DFT results

Formula, Case, Functional, γ_surf [J m⁻²]
tetragonal scheelite BiVO4, "(001) face, 5.8 Å slab", LDA+U, 0.68